ScInN2 (R-3m), (10-10) surface, 5.6 Å film
functional: LDA
remark: doubtful: it includes the strain energy of another functional's geometry
specific surface energy: 2.84 J m⁻²

KSbS2 (C2/c, #15), (001) surface, 14.8 Å thick
functional: PBE+D3(BJ)
remark: doubtful: it includes the strain energy of another functional's geometry
specific surface energy: 0.30 J m⁻²

PtRb2C2 (P-3m1, #164), (11-20) surface, 8.2 Å thick
functional: PET-OMat-S (machine-learned potential)
specific surface energy: 0.30 J m⁻²

TiZrPb2O6 (Amm2, #38), (010) surface, 8.0 Å thick
functional: BLYP
remark: doubtful: it includes the strain energy of another functional's geometry
specific surface energy: 0.51 J m⁻²